DFT results

r2SCAN run on rhombohedral GaAuBi2 (R3m), under an applied pressure of 1.5 GPa finished: DOS near E_F (about ±0.2 eV) = 0.491 states/eV per atom, mean magnitude of the group velocity on the Fermi surface = 6.321 10⁵ m/s
PBEsol run on tetragonal Ta2WAl (P4/mmm) finished: DOS near E_F (about ±0.2 eV) = 0.541 states/eV per atom, mean magnitude of the group velocity on the Fermi surface = 3.792 10⁵ m/s, Voigt–Reuss–Hill shear modulus = 91.41 GPa, Young's modulus E in the Hill approximation = 239.1 GPa, elastic stiffness c11 = 291.0 GPa, elastic stiffness c12 = 179.0 GPa
r2SCAN+SOC run on tetragonal Mg4IrCu (I422), under an applied pressure of 2.5 GPa finished: DOS near E_F (about ±0.2 eV) = 0.203 states/eV per atom
r2SCAN-L run on GaSb2BAs4 (P3m1), on the lattice of GaAl2BAs4 finished: DOS near E_F (about ±0.2 eV) = 0.436 states/eV per atom
HSE03 run on rhombohedral La4Sc (R-3m), under an applied pressure of 1 GPa finished: DOS near E_F (about ±0.2 eV) = 1.241 states/eV per atom
PBEsol run on TaCo (Pm-3m) (remark: not the ground state) finished: DOS near E_F (about ±0.2 eV) = 1.111 states/eV per atom, mean magnitude of the group velocity on the Fermi surface = 2.642 10⁵ m/s, spin polarization around the Fermi energy = -5.53 %, largest single-site spin moment (m_max) = 1.389 μ_B
SCAN run on NbCo2Cu (Fm-3m) finished: DOS near E_F (about ±0.2 eV) = 0.326 states/eV per atom, mean magnitude of the group velocity on the Fermi surface = 3.253 10⁵ m/s
HSE06 run on cubic MgTiRuIr (F-43m) finished: DOS near E_F (about ±0.2 eV) = 0.485 states/eV per atom, mean magnitude of the group velocity on the Fermi surface = 6.149 10⁵ m/s, Voigt–Reuss–Hill shear modulus = 97.68 GPa, Young's modulus E in the Hill approximation = 253.0 GPa, elastic stiffness c11 = 346.5 GPa, elastic stiffness c12 = 135.4 GPa